Simulation summary

According to LAK on r2SCAN geometries, an In atom (bonded to 5 O; 2.65 Å from the defect) at interstitial H (charge +1; as a hydroxyl; nearest metals Zn at 2.5 Å, In at 2.6 Å, Ga at 2.6 Å, In at 2.7 Å and In at 3.0 Å) in amorphous In-Ga-Zn oxide (In:Ga:Zn = 4:1:1) (remark: such values missed their lab check, which had only other elements; a learned potential made the glass) has a ¹¹⁵In quadrupole coupling C_Q (eQV_zz/h) of -361 MHz.
According to ωB97M-V/SMD//B3LYP-D4 with 12 explicit outer waters, the aqueous complexation reaction [Fe(H₂O)₆]³⁺ + C₃H₃N₂⁻ = [Fe(C₃H₄N₂)(OH)(H₂O)₄]²⁺ + H₂O (ligand, in any protonation state: pyrazole) (remark: this method missed its lab check; the method's mean absolute error on like measurements is 1.8 log units) has a common logarithm of the equilibrium binding constant at 25 °C of 13.8 and a ΔrG° at 25 °C of -79.0 kJ mol⁻¹.
According to r2SCAN-D4//PBE0-D3(BJ), the gas-phase reaction Ti(OtBu)4 + H2S → Ti(OtBu)3(SH) + tBuOH (remark: not checked against measurements) has an enthalpy of reaction at 298 K of 34.0 kJ mol⁻¹.
According to r2SCAN+rVV10, the etch step (*Ge)GeBr3 → *GeBr + GeBr2(g) (GeBr2 leaving; once the site has reacted with 2 Br2) on Br-terminated Ge(100)-(2×1) (one Br per dimer atom) (simulation box with 1.28 nm² in-plane area) (remark: includes the strain of a crowded layer; its k-points omit Γ, so the gap may be too wide) has a HOMO level of the slab before the etch step (E_vac = 0) of -6.26 eV and a vacuum-aligned LUMO level of the starting slab of -5.19 eV.
At the r²SCAN level, interstitial hydrogen in amorphous indium gallium zinc oxide (In:Ga:Zn = 1:3:6) (mean over sites, EF = E_CBM, vs. ½H₂) (remark: a learned potential made the glass; not checked against measurements; some of its traps are shallow in r2SCAN, and may ionise in a larger cell) shows an E^f (q = -1) of 0.61 eV.
At the RPBE//rev-vdW-DF2 level, Al–ligand bond cleavage on Al-terminated Al₃Ti(110) (Al(N(CH₃)₂)I* → AlI* + N(CH₃)₂*) (remark: this method puts whole depositions too far uphill) shows a reaction energy relative to isolated adsorbed species, without coadsorbate interactions of 0.37 eV.
According to r2SCAN+rVV10, the anatase polymorph of TiO₂ doped substitutionally with 1 In (for Ti) and interstitially with 1 Li per 8 formula units (most stable configuration found, cell and ions fully relaxed, Cm symmetry) (remark: not checked against measurements) has an O character of the VBM of 0.95 and a normalised weight w_Ti at the conduction band edge of 0.97.
According to rev-vdW-DF2, subsurface interstitial H under the Si-terminated MnP-type RhSi(011) surface (axes b < a < c, 1.3 H atoms/nm², most stable site 2.15 to 4.3 Å deep) has a maximum host-atom displacement Δr_max of 0.14 angstrom and a lattice distortion energy of the host of 0.14 eV.
According to HSE06, an As atom (bonded to 1 Ga at 2.47 Å, 1 As at 2.49 Å and 1 In at 2.65 Å; 2.3 Å from the defect's centre; 1.0 Å into the In0.5Ga0.5As from the interface) at a regular As-As bond with added H (charge +1; 1.4 Å into the In0.5Ga0.5As from the interface) in a stack of Al2O3 on As-terminated In0.5Ga0.5As(001) (remark: one small model of the interface; the alloy is an ordered stand-in) has a ground-state IAO charge of As of -0.14 e.
According to HSE06, N on the O site in cubic scandium(III) oxide (energetically preferred configuration in each charge state) (remark: the supercell may bias an open shell's anisotropy; not checked against measurements) has a lowest (most negative or least positive) strain derivative of the formation energy among defect orientations, (001) biaxial tension, q = 0 of -45 meV/%, a max. slope of formation energy vs. (001) biaxial tensile strain across orientational variants of the defect, charge 0 of -6 meV/%, a strain derivative of the defect formation energy for uniaxial stress along [110] (tensile strain positive), charge state 0, minimum over defect orientations of -27 meV/% and a rate of change of the formation energy with uniaxial-stress tensile strain along [110], q = 0, highest value over orientations of 0 meV/%.
At the RPBE on r2SCAN geometries level, Cu on the Ta site in trigonal tantalum heminitride (Ta₂N) [P-31m] (remark: not checked against measurements) shows a Cu impurity formation energy, referenced to bulk Cu and bulk Ta of 2.30 eV.
According to r²SCAN, an O atom (bonded to 2 In, 1 Ga and 1 Zn; 3.82 Å from the defect) at an O vacancy holding one H (charge -1; as H on metal; the missing O was bonded to 3 In; nearest metals In at 2.1 Å, In at 2.1 Å, In at 2.2 Å, Ga at 3.3 Å and In at 3.3 Å) in amorphous In-Ga-Zn oxide (In:Ga:Zn = 2:1:2) (remark: such values missed their lab check; a learned potential made the glass; metals trap two of the electrons, and in HSE06 such forms are almost never as stable as charge +1) has an electric quadrupole coupling constant C_Q of the O-17 nucleus of -2.56 MHz and an EFG tensor asymmetry of 0.89.
According to RPBE//r2SCAN+rVV10, the reaction Ge2H6(g) → GeH3* + GeH3* (dissociative adsorption; the two halves go to facing atoms of two dimer rows) at whichever two nearby dimer atoms give the lowest path (bare Si and bare Si) on clean Si(001)-2×1, strained by +3.0% in its plane (2.51 nm² cell) (remark: not checked against measurements; the path was followed in a higher electronic state) has a product energy referenced to the separated reactants of -1.55 eV.
At the r2SCAN-D4//ωB97X-D3(BJ) level, the electron-induced heterolytic cleavage W(CF₃)F₅ → W(CF₃)F₄⁺ + F⁻ with isomerization of the cation in the gas phase (remark: not checked against measurements) shows an Eth (thermochemical, 0 K) of 10.10 eV.
At the PBEsol level, monoclinic P21/c HfO₂ with 9.38% cation-site Be doping and 4.69% of O sites vacant for charge compensation (fully relaxed, single Hf₂₉Be₃O₆₁ SQS) shows a tr(ε^S)/3 (static, relative) of 16.7, a lowest principal low-frequency permittivity at constant strain, electronic plus ionic of 14.7, a second-largest principal static permittivity at constant strain of 17.3 and a greatest principal value of the static relative permittivity tensor at zero strain change of 18.2.
According to r²SCAN, cubic cadmium(II) telluride (CdTe) [F-43m] (under (111)[1-10] shear, all other stress components relaxed) has an E_strain at shear strain γ = 40.2% of 138.2 meV per atom and an E_strain at shear strain γ = 42% of 146.3 meV per atom.